Simulation summary

With HISS+SOC, we obtain for tungsten silicide (W3Si2) (space group P4/mbm) (-2% isotropic strain within the (001) plane) a calculated bandgap of 0.00 eV. Calculations on La2RhAl4Ge2 (space group I4/mmm) with MACE-MPA-0 (machine-learned potential) yield a lowest Γ-point phonon frequency excluding acoustic modes (imaginary reported as negative) of 71.30 cm^-1.